[HSE06-D3(BJ)//r2SCAN+rVV10] fluorinated anatase TiO2(101), with 5.2 terminal F and 5.2 bridging F per nm², etch step *TiF2 + HCl(g) → *TiF2-Cl + H (on 1 F) (HCl splitting its H-Cl bond), 1.16 nm² supercell (remark: not checked against measurements): adsorption energy before reaction (negative if bound) = -0.23 eV, energy of the same dissociation (from the separated reactants to its lowest product found, which may be bonded otherwise than in the equation) = 0.90 eV
[r2SCAN+rVV10 with PBEsol's Born charges and ε∞] KNbO3 (perovskite), R3m symmetry, cell clamped at its zero-stress size and shape, pseudocubic a ≤ b ≤ c, single domain, T = 0 K (remark: this method missed its lab check; the cell is polar, so this may be a frozen ferroelectric's response; one mode may be slightly unstable): lowest principal static permittivity = 28.0, middle principal static permittivity = 48.9, highest principal static permittivity = 49.4
[DFT (PBEsol)] ZrIr (Cmcm), r2SCAN structure, axes a < c < b: ballistic conductance per area (across the (111) plane) = 0.551 ×10¹⁵ S/m²
[optB88-vdW//rev-vdW-DF2] reaction TiF2* + H* → TiF* + HF* on the Si/Ti-terminated Ti5Si3(0001) surface (remark: the same calculation in rev-vdW-DF2 missed its lab check; the program warned about an electronic state): activation barrier from the separately adsorbed reactants = 3.21 eV
[PBE0-D3(BJ)/SMD//B3LYP-D4] aqueous reaction H2O + Si(OH)3(OSi(OH)2(OSi(OH)3)) → Si(OH)4 + Si(OH)3(OSi(OH)3), undissociated species, c = 1 mol/L, pure H2O as implicit solvent only (remark: checked against only a few measurements): Gibbs energy of reaction at 25 °C = 9.4 kJ/mol
[rev-vdW-DF2//r2SCAN+rVV10] amorphous Si3N4 with 4.3×10¹⁴ cm⁻² NH2 and 4.3×10¹⁴ cm⁻² NH, reaction N-H* + HfCpCl3 → N-Hf(C5H5)Cl2* + HCl (HfCpCl3 = trichloro(cyclopentadienyl)hafnium) at a full inhibitor layer of acetic acid (bound by AcOH + NH2* → C2H3O2* + NH3; 4.3 per nm²), less one molecule per cell,, 1.16 nm² surface unit cell (remark: not checked against measurements; its edge-sharing tetrahedra may be unusually reactive; one patch of a glass that a learned potential made; the slab has a lower form): transition-state energy (relative to the separated reactants) = 0.41 eV, activation barrier (from the adsorbed state) = 1.59 eV, shift of the transition-state energy by the inhibitor (inhibited less uninhibited surface, each at its best site) = 0.91 eV, reaction energy (from the separated reactants to the adsorbed products) = 0.41 eV, reaction energy (from the separated reactants to the separated products) = 0.10 eV
[HSE06 on r2SCAN geometries] cubic S1 Zn1 (#216), cleavage fracture on (110) planes, cleavage across an interplanar gap of 1.91 Å, exposing Zn and S atoms on each side (remark: not checked against measurements): relaxed work of separation (both faces together, in the 1×1 cell) = 0.948 J/m²
[a collision-limit estimate on ωB97M-V//PBE0-D3(BJ)] gas-phase reaction AlMe(OMe)2 → Al(OMe)2 + Me (remark: not checked against measurements): log10 of an upper bound on the high-pressure rate constant in s⁻¹ (200 °C) = -22.5, log10 of an upper bound on the high-pressure rate constant in s⁻¹ (300 °C) = -15.4, log10 of an upper bound on the high-pressure rate constant in s⁻¹ (400 °C) = -10.5
[optB88-vdW//rev-vdW-DF2] cyclo[CH2CH2CH2CH2CH2] on the (111) face of C54 TiSi2, Si-terminated (remark: the same calculation in rev-vdW-DF2 missed its lab check): adsorption energy (negative if bound) = -0.50 eV, formation energy (against CH4(g) and H2(g)) = 2.98 eV
[r2SCAN+rVV10] SiOCH, modeled as methylated amorphous SiO2 with 2.8 Si-CH3 and 1.4 OH per nm², reaction O-H* + SiH2(NEt2)2 → O-SiH2(NEt2)* + HNEt2 (SiH2(NEt2)2 = bis(diethylamino)silane), 1.45 nm² surface unit cell (remark: this method missed its lab check on barriers; a higher saddle may lie on the way; one patch of a glass that a learned potential made; the slab may have a lower form): activation barrier (from the adsorbed state) = 0.44 eV, transition-state energy (relative to the separated reactants) = -0.59 eV
[r2SCAN+SOC] LiAg2Ge (Fm-3m), r2SCAN structure: ballistic conductance per area (across the (001) plane) = 0.637 ×10¹⁵ S/m², ballistic conductance per area (across the (110) plane) = 0.632 ×10¹⁵ S/m², ballistic conductance per area (across the (111) plane) = 0.640 ×10¹⁵ S/m²
[RPBE//rev-vdW-DF2] the reaction W((CH3)3CN)2* → W(CH3C(CH2)(CH3)N)((CH3)3CN)* + H* on Si-terminated tetragonal WSi2(112) (remark: this method puts whole depositions too far uphill): reaction energy (each species adsorbed separately) = -0.75 eV
[HSE06 hybrid DFT] cubic Cu2 Ge1 Li1 (#225), r2SCAN-optimized geometry: ballistic conductance per area (across the (001) plane) = 0.802 ×10¹⁵ S/m², ballistic conductance per area (across the (110) plane) = 0.785 ×10¹⁵ S/m², ballistic conductance per area (across the (111) plane) = 0.804 ×10¹⁵ S/m²
[r2SCAN+rVV10] coherent Au film on TiN(111) whose next N plane is entirely O: biaxial misfit strain (positive if stretched) (against its own fcc (111)) = 3.0 %
[r2SCAN ΔSCF] InGaZnO4 in a low-density amorphous state at 4.75 g/cm³, Ga atom (neighbours O at 1.83, 1.85 and 1.85 Å; H at 1.71 Å; nearest metal In at 2.95 Å; 1.71 Å from the defect) at an O vacancy holding one H (charge +1; as H on metal; the missing O was bonded to 2 In, 1 Ga and 1 Zn; nearest metals Ga at 2.0 Å, In at 2.0 Å, In at 2.5 Å, Zn at 2.8 Å and Zn at 3.5 Å) (remark: not checked against measurements; a learned potential made the glass; without the cell's charged background, about 0.2 eV higher per unit of positive charge): core-level Ga 2p binding-energy shift (relative to its element's mean in the defect-free film) = 0.51 eV
[PBEsol (partly with r2SCAN force constants) + T-matrix and Boltzmann transport] c-Si, substitutional Mo dopant, defect conc. 1E20/cm³, zero charge, 2 unpaired e⁻ (remark: the same calculation in r2SCAN missed its lab check; leaves out scattering by the defect's spin or reorientation; from a small supercell, whose images affect the defect strongly): mean phonon-defect scattering rate from the mass change alone (1 THz) = 0.22 ns⁻¹, mean phonon-defect scattering rate from the mass change alone (1.5 THz) = 1.5 ns⁻¹, mean phonon-defect scattering rate from the mass change alone (2 THz) = 8.4 ns⁻¹, mean phonon-defect scattering rate from the mass change alone (3 THz) = 160 ns⁻¹, mean phonon-defect scattering rate from the mass change alone (4 THz) = 54 ns⁻¹, mean phonon-defect scattering rate from the mass change alone (6 THz) = 43 ns⁻¹